Computed values

Calculations on Ca2Ni4Al3Ga (space group C222) with HSE06 (remark: doubtful: it includes the strain energy of another functional's geometry) yield a mixing energy relative to CaNi2Ga2 and CaNi2Al2 in the I4/mmm structure of -0.033 meV atom⁻¹.